The (20-1) surface of NiFe2Se4 [C2/m, monoclinic] was studied in r2SCAN, where its adsorption energy of whole H2O in r2SCAN equals -0.32 eV.
The (001) surface of cementite-type Cr3C was studied in r2SCAN, where its adsorption energy of whole H2O in r2SCAN equals -1.09 eV.
The (001) surface of Ac5SnTe4 [I4/m] was studied in r2SCAN, where its adsorption energy of whole H2O in r2SCAN equals -0.80 eV.
The (210) surface of ZrPtZn [Pnma, orthorhombic] was studied in r2SCAN, where its adsorption energy of whole H2O in r2SCAN equals -1.07 eV.
Within r2SCAN, the (111) surface of MgCo [Fd-3m] is found to have an adsorption energy of whole H2O in r2SCAN of -0.78 eV.
The (010) surface of Zr5Co4Ni [Cmcm, orthorhombic] was studied in r2SCAN, where its adsorption energy of whole H2O in r2SCAN equals -0.89 eV.
Within r2SCAN, the (210) surface of V6MnSi [Pm-3, cubic] is found to have an adsorption energy of whole H2O in r2SCAN of -1.07 eV.
Within r2SCAN, the (110) surface of VFe [Pm-3m, cubic] is found to have an adsorption energy of whole H2O in r2SCAN of -0.68 eV.
Within r2SCAN, the (110) surface of γ-Ag5Zn8 is found to have an adsorption energy of whole H2O in r2SCAN of -0.28 eV.
Within r2SCAN, the (010) surface of Cu2Au [Cmcm, orthorhombic] is found to have an adsorption energy of whole H2O in r2SCAN of -0.32 eV.
Within r2SCAN, the (102) surface of Pd4Se [P-42_1c, tetragonal] is found to have an adsorption energy of whole H2O in r2SCAN of -0.63 eV.
The (0001) surface of Nb2AlC MAX phase was studied in r2SCAN, where its adsorption energy of whole H2O in r2SCAN equals -0.74 eV.
The (010) surface of TbFe6Ga6 [Immm, orthorhombic] was studied in r2SCAN, where its adsorption energy of whole H2O in r2SCAN equals -0.98 eV.
Within r2SCAN, the (31-1) surface of HfTi3C4 [C2/m, monoclinic] is found to have an adsorption energy of whole H2O in r2SCAN of -0.79 eV.
The (010) surface of ScMg3Au2 [Pmc21] was studied in r2SCAN, where its adsorption energy of whole H2O in r2SCAN equals -0.71 eV.
Within r2SCAN, the (213) surface of Nb5Ge3 [I4/mcm] is found to have an adsorption energy of whole H2O in r2SCAN of -1.04 eV.
The (301) surface of Fe5Ir4 [I4/mmm, tetragonal] was studied in r2SCAN, where its adsorption energy of whole H2O in r2SCAN equals -0.59 eV.
The (0001) surface of TlZrTe2 [P-3m1, trigonal] was studied in r2SCAN, where its adsorption energy of whole H2O in r2SCAN equals -0.34 eV.
The (110) surface of Hf4Fe4Ge7 [I4/mmm, tetragonal] was studied in r2SCAN, where its adsorption energy of whole H2O in r2SCAN equals -1.09 eV.
Within r2SCAN, the (10-11) surface of CaCu3MnRu3O12 [R-3, rhombohedral] is found to have an adsorption energy of whole H2O in r2SCAN of -0.95 eV.
Within r2SCAN, the (111) surface of L12 Zr3Al is found to have an adsorption energy of whole H2O in r2SCAN of -0.85 eV.
Within r2SCAN, the (011) surface of LuNiRu [Imma, orthorhombic] is found to have an adsorption energy of whole H2O in r2SCAN of -1.13 eV.
Within r2SCAN, the (103) surface of LaNi2Si2 [I4/mmm, tetragonal] is found to have an adsorption energy of whole H2O in r2SCAN of -0.72 eV.
Within r2SCAN, the (111) surface of L12 Ni3Pt [Pm-3m, cubic] is found to have an adsorption energy of whole H2O in r2SCAN of -0.43 eV.
The (421) surface of Cu5Sn2S7 [C2, monoclinic] was studied in r2SCAN, where its adsorption energy of whole H2O in r2SCAN equals -1.17 eV.
The (14-50) surface of Mn4Co3 [R-3, rhombohedral] was studied in r2SCAN, where its adsorption energy of whole H2O in r2SCAN equals -0.51 eV.
Within r2SCAN, the (20-21) surface of LiNi6Si4 [P-6m2, hexagonal] is found to have an adsorption energy of whole H2O in r2SCAN of -0.64 eV.
Within r2SCAN, the (11-21) surface of LaRu3B2 [P6/mmm, hexagonal] is found to have an adsorption energy of whole H2O in r2SCAN of -0.81 eV.
Within r2SCAN, the (010) surface of La3Sn4 [Cmcm, orthorhombic] is found to have an adsorption energy of whole H2O in r2SCAN of -0.89 eV.
The (10-10) surface of Hf5Al3C [P6_3/mcm, hexagonal] was studied in r2SCAN, where its adsorption energy of whole H2O in r2SCAN equals -0.96 eV.
Within r2SCAN, the (210) surface of MnFeGa [Pnma, orthorhombic] is found to have an adsorption energy of whole H2O in r2SCAN of -0.53 eV.
Within r2SCAN, the (001) surface of YSc2AsTe3 [P2_1/m, monoclinic] is found to have an adsorption energy of whole H2O in r2SCAN of -0.88 eV.